DFT results

PBE predicts that Zn4GeSiO8 (space group I-4) has a volume per atom of 12.2 Å3/atom.

PBEsol gives GeSc2Se2Te2 (space group Imm2) a volume per atom of 25.3 Å3/atom.

PBE+D3(BJ) predicts that ZnCaAsI (space group Pmm2) (same cell size and shape as SrZnAsI) has a calculated Eg (direct) of 1.670 eV.

AM05+U predicts that TiSi2O6 (space group C2) (-0.8% (001) biaxial strain) has a calculated Eg (direct) of 4.430 eV.